Relaxed structures from a DFT study of Pd on Al's site in Al8SbAs7 (F-43m)

They can include metastable forms and reference structures, such as a clean host or a free molecule. Learned potentials proposed many of the starting structures, and made any amorphous part.

A periodic cell (Al31As28PdSb4, charge +1), relaxed in HSE06:
64
Lattice="0 11.485 0 -11.485 0 0 0 0 11.485" pbc="T T T"
As -5.782 0.013 0.001
As -2.891 2.863 0.009
As -8.624 8.598 0.012
As -2.829 8.665 0.009
Sb -11.357 0.135 0.112
Al -4.336 1.417 1.434
Al -7.277 4.219 1.421
Al -1.41 4.264 1.401
Al -10.072 7.155 1.434
Al -7.227 10.069 1.418
Pd -9.802 1.598 1.546
Al -4.235 7.249 1.465
Al -1.448 10.036 1.534
As -5.779 2.865 2.837
As -8.616 5.724 2.839
As -0.011 2.743 2.902
As -2.874 5.704 2.856
As -5.772 8.612 2.861
As -0.009 8.587 2.882
As -2.893 11.483 2.877
As -8.754 11.416 2.966
Al -7.288 1.519 4.226
Al -9.947 4.202 4.218
Al -1.523 7.214 4.237
Al -4.263 9.969 4.24
Al -4.343 4.291 4.286
Al -7.185 7.146 4.293
Al -1.477 1.374 4.362
Al -10.123 9.97 4.401
As -2.892 2.875 5.722
As -5.74 5.739 5.727
Sb -0.011 5.719 5.713
As -8.601 8.581 5.744
Sb -5.759 11.474 5.721
As -8.615 2.869 5.775
As -2.88 8.603 5.752
As -0.032 11.457 5.785
Al -10.071 1.419 7.173
Al -4.245 1.504 7.232
Al -1.519 4.25 7.221
Al -7.161 4.322 7.17
Al -9.985 7.237 7.232
Al -4.32 7.167 7.174
Al -7.233 9.974 7.231
Al -1.457 10.037 7.206
As -8.596 0.015 8.587
As -11.478 2.895 8.582
As -5.726 2.884 8.59
As -8.596 5.771 8.581
As -2.865 5.763 8.614
As -5.722 8.624 8.619
As -0.007 8.633 8.652
As -2.857 11.484 8.657
Al -7.162 1.456 10.006
Al -1.46 1.559 10.001
Al -4.249 4.262 9.98
Al -10.046 4.359 9.98
Al -7.225 7.242 9.983
Al -9.927 10.024 10
Al -1.435 7.174 10.078
Al -4.322 10.062 10.084
As -8.637 2.904 11.323
As -11.48 5.724 11.477
Sb -5.739 5.749 11.477

A periodic cell (Al31As28PdSb4, net moment 1 μB), relaxed in HSE06:
64
Lattice="0 11.485 0 -11.485 0 0 0 0 11.485" pbc="T T T"
As -2.901 2.872 0.004
As -8.615 8.585 0.003
As -2.836 8.657 0.006
Sb -11.357 0.121 0.117
Al -4.341 1.414 1.424
Al -7.286 4.209 1.413
Al -1.442 4.286 1.427
Al -10.075 7.149 1.424
Al -7.204 10.037 1.432
Al -4.24 7.244 1.472
Al -1.452 10.033 1.528
Pd -9.833 1.595 1.557
As -5.788 2.855 2.835
As -8.63 5.71 2.838
As -0.077 2.777 2.862
As -2.894 5.721 2.862
As -5.759 8.593 2.864
As -0.011 8.582 2.88
As -8.72 11.367 2.895
As -2.9 11.482 2.876
Al -7.306 1.473 4.196
Al -10.008 4.19 4.196
Al -1.524 7.214 4.246
Al -4.268 9.968 4.245
Al -1.478 1.407 4.338
Al -4.353 4.287 4.286
Al -7.195 7.138 4.288
Al -10.092 9.984 4.363
As -8.634 2.854 5.732
As -2.904 2.872 5.73
As -5.752 5.733 5.728
Sb -0.006 5.724 5.719
As -8.609 8.577 5.742
Sb -5.763 11.482 5.719
As -2.879 8.609 5.756
As -0.027 11.463 5.752
Al -10.073 1.416 7.162
Al -4.247 1.495 7.235
Al -1.518 4.249 7.218
Al -7.185 4.301 7.151
Al -9.995 7.238 7.236
Al -4.323 7.165 7.17
Al -7.238 9.973 7.223
Al -1.443 10.049 7.196
As -8.602 0.008 8.585
As -11.483 2.889 8.583
As -5.738 2.875 8.58
As -8.608 5.755 8.574
As -2.871 5.758 8.612
As -5.728 8.619 8.614
As -2.848 0.004 8.657
As -0.002 8.64 8.651
Al -7.172 1.455 10.012
Al -1.45 1.55 10.028
Al -10.044 4.339 9.997
Al -4.262 4.254 9.974
Al -7.231 7.226 9.974
Al -9.938 10.029 10.021
Al -1.436 7.177 10.069
Al -4.318 10.06 10.073
As -8.634 2.887 11.326
Sb -5.743 5.744 11.477
As -0.011 5.72 11.473
As -5.78 11.483 11.478

A periodic cell (Al31As28PdSb4, charge -1), relaxed in HSE06:
64
Lattice="0 11.485 0 -11.485 0 0 0 0 11.485" pbc="T T T"
As -2.9 2.893 0
As -8.593 8.586 -0.001
As -2.838 8.648 0
Sb -11.36 0.125 0.176
Al -4.329 1.422 1.421
Al -7.287 4.199 1.408
Al -1.489 4.354 1.438
Al -10.064 7.157 1.421
Al -7.132 9.997 1.438
Al -4.239 7.247 1.476
Al -1.461 10.025 1.524
Pd -9.921 1.565 1.703
As -5.774 2.86 2.84
As -0.164 2.863 2.813
As -8.627 5.712 2.84
As -8.624 11.322 2.813
As -2.895 0.002 2.88
As -2.912 5.762 2.882
As -5.724 8.574 2.882
As 0 8.591 2.88
Al -7.298 1.437 4.165
Al -10.05 4.189 4.165
Al -1.466 1.454 4.306
Al -4.345 4.291 4.296
Al -7.195 7.141 4.296
Al -1.507 7.228 4.259
Al -10.032 10.02 4.306
Al -4.258 9.979 4.259
Sb -5.756 0.009 5.733
As 0.001 0.002 5.708
As -8.64 2.846 5.69
As -2.901 2.876 5.747
Sb -11.477 5.731 5.733
As -5.752 5.734 5.736
As -8.61 8.585 5.747
As -2.861 8.625 5.769
Al -7.198 4.288 7.139
Al -10.063 1.423 7.157
Al -1.504 4.248 7.23
Al -4.315 7.172 7.171
Al -7.238 9.983 7.229
Al -1.408 10.078 7.181
Al -4.241 1.498 7.25
Al -9.988 7.245 7.25
As -8.6 0.017 8.602
As -11.469 2.886 8.602
As -5.75 2.873 8.585
As -8.613 5.736 8.585
As -2.864 5.764 8.614
As -5.723 8.622 8.614
As -2.82 0.018 8.656
As -11.469 8.666 8.655
Al -4.269 4.258 9.968
Al -7.228 7.218 9.968
Al -7.186 1.479 10.052
Al -1.427 1.541 10.066
Al -10.007 4.3 10.053
Al -1.418 7.189 10.061
Al -9.945 10.059 10.066
Al -4.297 10.068 10.061
As -8.661 2.826 11.423
Sb -5.741 5.745 11.484
As -0.005 5.731 11.47
As -5.755 11.482 11.47

A periodic cell (Al31As28PdSb4, charge -2, net moment 1 μB), relaxed in HSE06:
64
Lattice="0 11.485 0 -11.485 0 0 0 0 11.485" pbc="T T T"
Sb -5.754 5.733 0.012
Sb -11.347 0.14 0.145
Al -4.331 1.418 1.417
Al -7.308 4.179 1.417
Al -10.069 7.157 1.417
Al -1.471 4.314 1.454
Al -4.247 7.24 1.474
Al -7.173 10.016 1.454
Al -1.443 10.045 1.454
Pd -9.872 1.615 1.684
As -5.779 2.85 2.845
As -8.638 5.709 2.845
As -0.13 2.877 2.852
As -2.909 5.752 2.871
As -5.735 8.579 2.871
As -0.007 8.605 2.859
As -8.611 11.356 2.852
As -2.882 11.48 2.859
Al -7.3 1.423 4.179
Al -10.065 4.188 4.179
Al -1.499 7.226 4.243
Al -4.262 9.989 4.243
Al -1.455 1.462 4.29
Al -4.346 4.286 4.288
Al -7.202 7.142 4.288
Al -10.026 10.032 4.29
Sb -5.744 0.014 5.739
As -8.641 2.847 5.699
As -2.906 2.869 5.74
Sb -11.473 5.744 5.739
As -5.761 5.726 5.731
As -8.619 8.581 5.74
As -2.873 8.615 5.747
As -0.008 11.479 5.705
Al -7.206 4.282 7.145
Al -10.069 1.418 7.156
Al -4.244 1.494 7.25
Al -1.505 4.245 7.217
Al -9.994 7.244 7.25
Al -4.322 7.165 7.163
Al -7.243 9.982 7.217
Al -1.424 10.064 7.168
As -2.845 0.001 8.634
As -5.754 2.865 8.587
As -0.007 2.869 8.599
As -8.623 5.733 8.587
As -2.879 5.748 8.608
As -5.74 8.609 8.608
As -0.001 8.643 8.634
As -8.618 11.48 8.599
Al -7.202 1.464 10.045
Al -4.276 4.245 9.98
Al -10.023 4.285 10.045
Al -7.242 7.211 9.98
Al -1.435 1.474 10.054
Al -1.431 7.176 10.053
Al -10.014 10.052 10.054
Al -4.312 10.056 10.053
As -8.648 2.839 11.404
As -2.891 2.872 11.474
As -0.015 5.72 11.47
As -8.615 8.596 11.473
As -2.856 8.631 11.476
As -5.767 11.472 11.47

A periodic cell (Al31As28PdSb4, charge -3), relaxed in HSE06:
64
Lattice="0 11.485 0 -11.485 0 0 0 0 11.485" pbc="T T T"
As -2.867 2.882 0.009
As -8.603 8.619 0.009
As -2.856 8.63 0.003
Sb -11.224 0.26 0.23
Sb -5.935 5.551 0.232
Al -4.311 1.433 1.435
Al -10.053 7.175 1.435
Al -4.294 7.192 1.424
Al -1.389 10.096 1.395
Al -1.424 4.3 1.489
Al -7.185 10.063 1.49
Pd -9.522 1.964 1.599
Al -7.703 3.783 1.684
As -8.585 0 2.868
As -2.844 0.005 2.852
As -5.752 2.825 2.9
As -0.002 2.901 2.868
As -8.66 5.734 2.899
As -2.88 5.779 2.862
As -11.48 8.642 2.852
As -5.707 8.605 2.862
Al -1.478 7.253 4.245
Al -4.232 10.007 4.244
Al -7.242 1.417 4.262
Al -1.396 1.491 4.257
Al -10.067 4.242 4.261
Al -4.324 4.313 4.274
Al -7.172 7.162 4.274
Al -9.994 10.09 4.257
As -11.473 0.012 5.708
As -8.614 2.87 5.738
As -2.876 2.882 5.7
As -5.742 5.743 5.734
As -8.603 8.609 5.7
Sb -0.009 5.79 5.807
As -2.86 8.625 5.761
Sb -5.695 11.475 5.808
Al -10.053 1.433 7.169
Al -7.183 4.303 7.172
Al -1.548 4.261 7.234
Al -4.311 7.174 7.189
Al -7.225 9.937 7.235
Al -1.406 10.079 7.178
Al -4.176 1.512 7.251
Al -9.973 7.309 7.25
As -5.692 2.882 8.575
As -0.051 2.867 8.579
As -8.603 5.793 8.575
As -8.619 11.435 8.579
As -2.813 0.009 8.659
As -2.913 5.744 8.663
As -5.741 8.572 8.663
As -11.476 8.672 8.659
Al -7.143 1.405 9.947
Al -10.081 4.343 9.947
Al -1.395 1.445 10.107
Al -4.338 4.288 10.09
Al -7.198 7.148 10.091
Al -1.431 7.187 10.061
Al -10.04 10.09 10.106
Al -4.299 10.054 10.061
As -8.537 2.949 11.084
As -5.753 -0.001 11.478
As -0.002 5.732 11.478

A periodic cell (Al31As28PdSb4, net moment 1 μB), relaxed in HSE06:
64
Lattice="0 11.485 0 -11.485 0 0 0 0 11.485" pbc="T T T"
As -8.706 2.797 0.028
Sb -11.369 0.113 0.132
Al -4.321 1.426 1.42
Al -1.526 4.404 1.402
Al -10.061 7.166 1.42
Al -7.084 9.958 1.406
Al -7.287 4.202 1.484
Al -4.246 7.238 1.476
Al -1.471 10.014 1.529
Pd -9.964 1.511 1.795
As -0.156 2.956 2.781
As -8.538 11.312 2.794
As -2.885 0.013 2.873
As -5.749 2.86 2.856
As -8.624 5.742 2.856
As -2.916 5.772 2.89
As -11.474 8.599 2.874
As -5.71 8.57 2.89
Al -7.274 1.46 4.18
Al -10.021 4.218 4.182
Al -1.447 1.462 4.281
Al -4.334 4.301 4.309
Al -7.183 7.154 4.31
Al -1.505 7.244 4.253
Al -10.028 10.029 4.292
Al -4.241 9.983 4.253
As -11.476 0.011 5.691
Sb -5.751 0.003 5.736
As -8.635 2.85 5.695
As -2.89 2.869 5.74
As -5.752 5.733 5.744
Sb 0.001 5.736 5.736
As -8.615 8.593 5.745
As -2.859 8.627 5.766
Al -10.062 1.425 7.148
Al -7.199 4.287 7.148
Al -1.512 4.248 7.234
Al -4.313 7.174 7.167
Al -7.238 9.976 7.235
Al -1.405 10.082 7.162
Al -4.248 1.504 7.262
Al -9.984 7.238 7.263
As -8.608 0.015 8.594
As -2.82 0.01 8.646
As -11.472 2.88 8.593
As -5.785 2.86 8.613
As -8.624 5.705 8.61
As -2.874 5.762 8.612
As -5.724 8.613 8.613
As -11.478 8.666 8.643
Al -1.449 1.555 10.043
Al -4.274 4.249 9.962
Al -7.237 7.214 9.962
Al -1.43 7.196 10.045
Al -9.932 10.033 10.04
Al -4.293 10.06 10.047
Al -7.208 1.427 10.079
Al -10.063 4.29 10.071
As -2.904 2.895 11.482
Sb -5.766 5.721 11.483
As -0.013 5.757 11.466
As -8.591 8.582 11.482
As -2.844 8.644 11.48
As -5.735 11.475 11.469

A periodic cell (Al31As28PdSb4, charge +3), relaxed in HSE06:
64
Lattice="0 11.485 0 -11.485 0 0 0 0 11.485" pbc="T T T"
As -8.667 2.818 0.01
As -2.882 2.877 0.021
As -0.005 5.763 0.001
As -8.608 8.603 0.022
As -2.834 8.651 0.011
As -5.722 11.481 0.001
Sb -11.344 0.141 0.076
Al -4.314 1.428 1.433
Al -1.478 4.373 1.383
Al -10.057 7.172 1.432
Al -7.113 10.008 1.383
Al -4.256 7.229 1.46
Al -7.26 4.225 1.553
Al -1.472 10.013 1.551
Pd -9.937 1.549 1.657
As -2.862 0.032 2.868
As -5.702 2.891 2.868
As -0.042 2.961 2.907
As -8.594 5.784 2.868
As -2.884 5.759 2.885
As -11.454 8.623 2.868
As -5.727 8.601 2.885
As -8.524 11.444 2.907
Al -7.219 1.595 4.246
Al -9.89 4.266 4.246
Al -1.504 7.262 4.229
Al -4.223 9.981 4.228
Al -1.455 1.41 4.343
Al -4.31 4.332 4.328
Al -7.154 7.176 4.328
Al -10.076 10.03 4.343
As -11.479 0.007 5.739
As -2.88 2.878 5.738
Sb -0.031 5.739 5.723
As -8.608 8.606 5.737
Sb -5.747 11.454 5.723
As -8.603 2.883 5.79
As -5.739 5.746 5.758
As -2.866 8.62 5.76
Al -10.061 1.424 7.167
Al -4.262 1.521 7.248
Al -7.159 4.327 7.2
Al -1.52 4.257 7.24
Al -9.964 7.224 7.248
Al -4.309 7.176 7.178
Al -7.229 9.965 7.24
Al -1.423 10.063 7.163
As -8.604 0.011 8.586
As -11.475 2.881 8.586
As -5.763 2.87 8.638
As -8.615 5.722 8.637
As -2.872 5.763 8.626
As -5.722 8.613 8.625
As -0.015 8.634 8.63
As -2.852 11.471 8.63
Al -7.156 1.362 10.038
Al -1.505 1.582 9.969
Al -10.124 4.33 10.038
Al -4.253 4.251 9.983
Al -7.235 7.232 9.983
Al -9.903 9.98 9.969
Al -1.439 7.188 10.065
Al -4.297 10.047 10.065
Sb -5.777 5.709 11.476

A periodic cell (Al31As28PdSb4, charge -1, net moment 2 μB), relaxed in HSE06:
64
Lattice="0 11.485 0 -11.485 0 0 0 0 11.485" pbc="T T T"
As -2.88 2.863 0.003
Sb -5.734 5.752 0.009
As -8.623 8.607 0.003
Sb -11.378 0.108 0.106
Al -4.327 1.42 1.43
Al -7.273 4.213 1.428
Al -1.419 4.266 1.449
Al -10.066 7.159 1.43
Al -7.221 10.067 1.45
Pd -9.841 1.644 1.547
Al -4.238 7.248 1.482
Al -1.45 10.036 1.475
As -0.047 2.802 2.907
As -5.77 2.861 2.851
As -8.625 5.716 2.851
As -2.879 5.727 2.864
As -5.759 8.607 2.864
As -0.008 8.604 2.869
As -8.684 11.438 2.908
As -2.882 11.479 2.869
Al -7.284 1.472 4.219
Al -10.014 4.202 4.219
Al -1.503 7.223 4.245
Al -4.263 9.983 4.245
Al -1.463 1.42 4.331
Al -4.335 4.293 4.292
Al -7.193 7.151 4.292
Al -10.066 10.023 4.332
Sb -5.746 0.007 5.736
As -8.623 2.864 5.746
As -2.893 2.874 5.737
Sb -11.479 5.74 5.735
As -5.75 5.737 5.731
As -8.612 8.593 5.737
As -2.878 8.609 5.748
As -0.018 11.468 5.752
Al -10.065 1.421 7.172
Al -4.239 1.496 7.238
Al -1.502 4.248 7.225
Al -7.181 4.305 7.166
Al -9.99 7.247 7.238
Al -4.319 7.167 7.173
Al -7.238 9.985 7.225
Al -1.44 10.046 7.191
As -5.728 2.876 8.588
As -0.003 2.875 8.602
As -8.61 5.758 8.588
As -2.871 5.75 8.614
As -5.736 8.615 8.614
As -0.005 8.625 8.637
As -8.611 11.484 8.602
As -2.862 11.482 8.637
Al -7.169 1.456 10.019
Al -1.451 1.486 10.03
Al -10.03 4.317 10.018
Al -4.256 4.251 9.993
Al -7.235 7.23 9.993
Al -10.001 10.035 10.03
Al -1.431 7.167 10.069
Al -4.319 10.055 10.069
As -8.574 2.913 11.34
As -5.771 0 11.483
As -0.002 5.716 11.483
As -2.85 8.636 11.484

A periodic cell (Al31As28PdSb4, charge +2, net moment 1 μB), relaxed in DD-RSH-CAM with forces of up to 0.11 eV/Å left:
64
Lattice="0 11.485 0 -11.485 0 0 0 0 11.485" pbc="T T T"
As -2.894 2.867 0.011
As -8.62 8.593 0.011
Sb -11.386 0.1 0.107
Al -4.326 1.418 1.428
Al -1.452 4.318 1.381
Al -10.068 7.161 1.428
Al -7.168 10.034 1.382
Al -7.266 4.22 1.5
Al -4.244 7.242 1.463
Al -1.482 10.005 1.539
Pd -9.914 1.571 1.587
As -2.888 0.009 2.867
As -0.061 2.848 2.901
As -5.732 2.874 2.852
As -2.881 5.726 2.869
As -8.612 5.754 2.852
As -11.478 8.598 2.867
As -5.759 8.605 2.869
As -8.638 11.425 2.902
Al -7.267 1.559 4.212
Al -9.927 4.218 4.212
Al -1.517 7.241 4.228
Al -4.245 9.97 4.228
Al -1.479 1.386 4.348
Al -4.327 4.307 4.309
Al -7.179 7.159 4.308
Al -10.1 10.006 4.348
As -2.888 2.874 5.731
As -5.748 5.739 5.738
Sb -0.021 5.721 5.716
As -8.613 8.598 5.732
Sb -5.765 11.464 5.717
As -0.01 11.476 5.75
As -8.617 2.868 5.773
As -2.878 8.608 5.755
Al -10.069 1.418 7.167
Al -4.252 1.513 7.242
Al -1.522 4.241 7.238
Al -7.169 4.317 7.178
Al -9.973 7.233 7.243
Al -4.319 7.166 7.171
Al -7.245 9.964 7.239
Al -1.438 10.049 7.172
As -8.606 0.015 8.589
As -11.472 2.881 8.589
As -5.752 2.874 8.609
As -8.612 5.734 8.609
As -2.872 5.76 8.616
As -5.726 8.613 8.616
As -0.016 8.636 8.639
As -2.85 11.47 8.64
Al -7.158 1.406 10.022
Al -1.485 1.568 9.986
Al -4.252 4.249 9.972
Al -10.081 4.328 10.022
Al -7.237 7.234 9.973
Al -9.918 10.002 9.985
Al -1.438 7.176 10.064
Al -4.311 10.048 10.064
As -8.624 2.863 11.414
As -5.746 -0.001 11.476
Sb -5.761 5.725 11.478
As -0.002 5.741 11.476
As -2.84 8.646 11.482

A periodic cell (Al31As28PdSb4, charge +1), relaxed in DD-RSH-CAM:
64
Lattice="0 11.485 0 -11.485 0 0 0 0 11.485" pbc="T T T"
As -5.783 0.014 0.001
As -2.892 2.863 0.009
As -8.625 8.598 0.012
As -2.827 8.667 0.008
Sb -11.347 0.145 0.12
Al -4.336 1.417 1.434
Al -7.282 4.214 1.417
Al -1.41 4.263 1.401
Al -10.073 7.155 1.434
Al -7.228 10.07 1.419
Al -4.234 7.25 1.464
Al -1.444 10.04 1.532
Pd -9.801 1.595 1.559
As -5.781 2.865 2.835
As -8.615 5.723 2.837
As -0.013 2.744 2.902
As -2.875 5.704 2.855
As -5.772 8.612 2.861
As -0.009 8.588 2.882
As -2.893 11.483 2.877
As -8.754 11.411 2.969
Al -7.29 1.519 4.223
Al -9.946 4.2 4.215
Al -1.524 7.214 4.236
Al -4.263 9.968 4.239
Al -4.345 4.291 4.285
Al -7.184 7.144 4.291
Al -1.476 1.374 4.362
Al -10.123 9.968 4.402
As -2.893 2.875 5.721
As -5.74 5.739 5.726
Sb -0.011 5.719 5.713
As -8.6 8.579 5.743
Sb -5.759 11.473 5.721
As -8.616 2.869 5.775
As -2.88 8.603 5.752
As -0.032 11.457 5.784
Al -10.072 1.419 7.173
Al -4.244 1.505 7.233
Al -1.52 4.25 7.221
Al -7.161 4.322 7.17
Al -9.984 7.237 7.233
Al -4.32 7.167 7.174
Al -7.233 9.973 7.231
Al -1.457 10.037 7.206
As -8.595 0.016 8.586
As -11.478 2.897 8.581
As -5.726 2.884 8.59
As -8.595 5.771 8.581
As -2.865 5.764 8.614
As -5.72 8.624 8.619
As -0.007 8.634 8.653
As -2.856 11.484 8.659
Al -7.164 1.459 10.007
Al -1.457 1.559 10.002
Al -4.249 4.261 9.98
Al -10.045 4.359 9.98
Al -7.225 7.242 9.983
Al -9.927 10.027 10.001
Al -1.435 7.175 10.078
Al -4.323 10.063 10.085
As -8.645 2.899 11.322
As -11.48 5.724 11.476
Sb -5.74 5.748 11.478

A periodic cell (Al31As28PdSb4, net moment 1 μB), relaxed in DD-RSH-CAM:
64
Lattice="0 11.485 0 -11.485 0 0 0 0 11.485" pbc="T T T"
As -2.902 2.872 0.004
As -8.615 8.584 0.003
As -2.834 8.66 0.007
Sb -11.348 0.129 0.122
Al -4.341 1.413 1.424
Al -7.29 4.206 1.411
Al -1.442 4.285 1.427
Al -10.076 7.149 1.424
Al -7.205 10.037 1.434
Al -4.239 7.245 1.472
Al -1.449 10.037 1.528
Pd -9.83 1.594 1.564
As -5.789 2.854 2.834
As -8.63 5.709 2.837
As -0.078 2.775 2.861
As -2.895 5.72 2.862
As -5.759 8.592 2.864
As -0.011 8.582 2.88
As -8.722 11.364 2.896
As -2.9 11.482 2.876
Al -7.308 1.472 4.194
Al -10.008 4.188 4.194
Al -1.525 7.214 4.246
Al -4.268 9.968 4.245
Al -1.479 1.408 4.338
Al -4.354 4.286 4.285
Al -7.195 7.136 4.288
Al -10.093 9.982 4.365
As -8.635 2.854 5.732
As -2.904 2.873 5.729
As -5.751 5.733 5.727
Sb -0.006 5.724 5.719
As -8.609 8.576 5.742
Sb -5.762 11.482 5.719
As -2.879 8.61 5.757
As -0.028 11.463 5.752
Al -10.074 1.416 7.161
Al -4.246 1.495 7.236
Al -1.52 4.249 7.217
Al -7.185 4.3 7.15
Al -9.995 7.24 7.237
Al -4.323 7.165 7.17
Al -7.237 9.973 7.223
Al -1.444 10.049 7.197
As -8.602 0.008 8.584
As -11.483 2.889 8.581
As -5.738 2.875 8.58
As -8.608 5.755 8.573
As -2.871 5.759 8.612
As -5.727 8.619 8.614
As -2.846 0.005 8.659
As -0.002 8.641 8.653
Al -7.173 1.456 10.011
Al -1.448 1.551 10.03
Al -10.044 4.34 9.995
Al -4.262 4.254 9.974
Al -7.231 7.226 9.974
Al -9.937 10.031 10.023
Al -1.436 7.177 10.07
Al -4.318 10.06 10.074
As -8.638 2.885 11.323
Sb -5.743 5.744 11.478
As -0.011 5.719 11.473
As -5.782 11.483 11.478

A periodic cell (Al31As28PdSb4, charge -1), relaxed in DD-RSH-CAM:
64
Lattice="0 11.485 0 -11.485 0 0 0 0 11.485" pbc="T T T"
Sb -5.741 5.745 -0.001
As -2.836 8.651 0
Sb -11.351 0.135 0.184
Al -4.33 1.421 1.421
Al -7.29 4.196 1.406
Al -1.492 4.356 1.437
Al -10.065 7.156 1.421
Al -7.13 9.994 1.437
Al -4.237 7.249 1.476
Al -1.457 10.029 1.523
Pd -9.921 1.565 1.714
As -5.775 2.859 2.839
As -0.168 2.864 2.812
As -8.627 5.711 2.839
As -8.623 11.317 2.812
As -2.896 0.002 2.88
As -2.913 5.762 2.882
As -5.724 8.573 2.882
As 0 8.59 2.88
Al -7.3 1.435 4.163
Al -10.051 4.187 4.163
Al -1.468 1.455 4.306
Al -4.346 4.291 4.295
Al -7.195 7.14 4.295
Al -1.508 7.228 4.259
Al -10.032 10.018 4.306
Al -4.258 9.978 4.259
As -11.484 0.003 5.706
Sb -5.755 0.01 5.733
As -8.641 2.845 5.689
As -2.902 2.876 5.747
Sb -11.476 5.731 5.733
As -5.752 5.734 5.736
As -8.61 8.584 5.747
As -2.86 8.626 5.77
Al -7.199 4.287 7.137
Al -10.063 1.423 7.157
Al -1.504 4.248 7.229
Al -4.315 7.172 7.171
Al -7.238 9.982 7.229
Al -1.408 10.079 7.181
Al -4.24 1.498 7.252
Al -9.988 7.246 7.252
As -8.599 0.017 8.601
As -11.469 2.887 8.601
As -5.751 2.873 8.584
As -8.613 5.735 8.584
As -2.864 5.765 8.614
As -5.722 8.622 8.614
As -2.818 0.018 8.658
As -11.468 8.668 8.658
Al -4.269 4.258 9.967
Al -7.228 7.217 9.967
Al -7.187 1.479 10.051
Al -1.424 1.541 10.069
Al -10.007 4.3 10.051
Al -1.418 7.19 10.06
Al -9.945 10.062 10.069
Al -4.296 10.068 10.06
As -8.665 2.821 11.423
As -2.902 2.894 11.484
As -0.005 5.73 11.469
As -8.592 8.584 11.484
As -5.756 11.481 11.469

A periodic cell (Al31As28PdSb4, charge -2, net moment 1 μB), relaxed in DD-RSH-CAM with forces of up to 0.11 eV/Å left:
64
Lattice="0 11.485 0 -11.485 0 0 0 0 11.485" pbc="T T T"
Sb -5.756 5.733 0.011
Sb -11.338 0.148 0.15
Al -4.33 1.416 1.415
Al -7.311 4.176 1.417
Al -10.072 7.157 1.415
Al -1.44 10.047 1.449
Al -1.474 4.318 1.455
Al -4.241 7.246 1.473
Al -7.169 10.013 1.455
Pd -9.875 1.611 1.689
As -5.778 2.847 2.842
As -0.134 2.878 2.849
As -8.64 5.709 2.842
As -8.609 11.353 2.849
As -2.912 5.754 2.871
As -5.733 8.575 2.871
As -0.005 8.61 2.856
As -2.878 11.483 2.856
Al -7.302 1.421 4.176
Al -10.067 4.186 4.176
Al -1.5 7.23 4.237
Al -4.257 9.987 4.237
Al -1.454 1.463 4.288
Al -4.346 4.283 4.286
Al -7.204 7.142 4.287
Al -10.025 10.033 4.288
Sb -5.743 0.019 5.743
As -8.643 2.845 5.697
As -2.907 2.865 5.738
Sb -11.467 5.745 5.744
As -5.762 5.725 5.728
As -8.622 8.58 5.737
As -2.872 8.615 5.747
As -0.005 11.482 5.703
Al -7.208 4.279 7.145
Al -10.069 1.419 7.159
Al -1.509 4.237 7.221
Al -4.322 7.165 7.163
Al -7.25 9.978 7.222
Al -1.422 10.066 7.166
Al -4.236 1.497 7.258
Al -9.99 7.252 7.259
As -5.756 2.864 8.587
As -0.007 2.867 8.603
As -8.623 5.731 8.587
As -2.876 5.75 8.609
As -5.737 8.611 8.609
As -0.007 8.644 8.636
As -8.621 11.481 8.602
As -2.843 11.48 8.636
Al -7.206 1.468 10.044
Al -4.269 4.238 9.977
Al -10.019 4.282 10.044
Al -7.249 7.219 9.976
Al -1.435 1.468 10.054
Al -1.429 7.174 10.057
Al -10.019 10.052 10.054
Al -4.313 10.059 10.057
As -8.653 2.834 11.407
As -2.885 2.869 11.476
As -0.011 5.714 11.469
As -8.618 8.601 11.476
As -2.853 8.635 11.473
As -5.773 11.476 11.47

A periodic cell (Al31As28PdSb4, charge -3), relaxed in DD-RSH-CAM:
64
Lattice="0 11.485 0 -11.485 0 0 0 0 11.485" pbc="T T T"
As -2.867 2.882 0.008
As -8.604 8.619 0.009
As -2.856 8.63 0.003
Sb -11.217 0.268 0.238
Sb -5.938 5.548 0.235
Al -4.311 1.432 1.434
Al -10.054 7.175 1.434
Al -4.294 7.191 1.423
Al -1.388 10.098 1.392
Al -1.425 4.299 1.491
Al -7.186 10.062 1.491
Pd -9.513 1.973 1.597
Al -7.698 3.788 1.683
As -8.587 0.002 2.865
As -2.843 0.005 2.851
As -5.754 2.823 2.9
As 0 2.899 2.865
As -8.662 5.732 2.9
As -2.881 5.779 2.861
As -11.48 8.643 2.851
As -5.707 8.605 2.861
Al -1.478 7.254 4.244
Al -4.231 10.007 4.243
Al -7.241 1.413 4.265
Al -1.396 1.491 4.255
Al -10.071 4.243 4.264
Al -4.325 4.313 4.274
Al -7.172 7.161 4.274
Al -9.994 10.09 4.255
As -11.473 0.013 5.706
As -8.615 2.87 5.735
As -2.877 2.881 5.698
As -5.743 5.743 5.733
As -8.604 8.609 5.698
Sb -0.011 5.792 5.81
As -2.86 8.625 5.761
Sb -5.693 11.473 5.811
Al -10.053 1.433 7.168
Al -7.184 4.302 7.171
Al -1.551 4.259 7.235
Al -4.312 7.173 7.188
Al -7.226 9.934 7.236
Al -1.406 10.08 7.178
Al -4.174 1.513 7.253
Al -9.972 7.312 7.253
As -5.693 2.882 8.574
As -0.051 2.866 8.579
As -8.603 5.792 8.574
As -8.62 11.434 8.579
As -2.811 0.009 8.661
As -2.914 5.744 8.664
As -5.741 8.571 8.664
As -11.477 8.674 8.661
Al -7.142 1.403 9.945
Al -10.082 4.344 9.945
Al -1.392 1.443 10.11
Al -4.339 4.287 10.091
Al -7.199 7.147 10.091
Al -1.432 7.186 10.061
Al -10.042 10.092 10.109
Al -4.299 10.054 10.061
As -8.535 2.95 11.082
As -0.003 5.731 11.478
As -5.754 11.483 11.479
